{"compound": "Li₂BaMg(PO₄)₂", "space_group": "P3̄", "method": "r2SCAN", "atomic volume [Å³/atom]": 11.1}